DFT results

RPBE//rev-vdW-DF2 predicts that the reaction Rh(cod)Cp(g) + 13 (CH3)2NNH2(g) → Rh(s) + 13 CH3NCH2(g) + 13 HCN(g) + 43/2 H2(g) (cod: 1,5-cyclooctadiene) (remark: this method missed its lab check, putting depositions too far uphill) has an electronic energy of reaction of 18.05 eV, a reaction free energy at 200 °C with each gas at 1 bar of -11.78 eV, a reaction free energy at 300 °C with each gas at 1 bar of -16.69 eV and a reaction free energy at 400 °C with each gas at 1 bar of -21.66 eV.
ωB97M-V//r2SCAN+rVV10 gives the etch step (*Si)SiF3 + H2O2(g) → *Si(OH) + SiF3(OH)(g) (H2O2 breaking the last Si-Si back bond; once the site has reacted with 2 HF) on dimer-reconstructed Si(100)-(2×1) surface with each dimer atom capped by one H (1.18 nm² supercell) (remark: not checked against measurements) an adsorption energy of the unreacted molecule (negative = exothermic) of -0.36 eV and a ΔE (separated reactants → separated products) of -5.19 eV.
r2SCAN gives an O atom (bonded to 1 In, 1 Ga and 2 Zn at 1.88 to 2.35 Å) in amorphous InGaZnO4 (no defects, quench #7) (remark: such values missed their lab check; a learned potential made the glass) a ¹⁷O quadrupole coupling constant (C_Q) of 1.62 MHz and an electric-field-gradient (EFG) asymmetry η of 0.07.
RPBE on r2SCAN geometries gives Cu diffusion via vacancies in TiC (titanium carbide) (space group Fm-3m) (C sublattice, paired with V_C, rich limits at the elemental references or the onset of spontaneous vacancy formation, other compounds not considered) (remark: the same calculation in r2SCAN missed its lab check; diffusion in real samples may be far faster) an activation energy of diffusion with equilibrium vacancies, Ti-rich of 2.38 eV and an activation energy of diffusion with equilibrium vacancies, C-rich of 2.88 eV.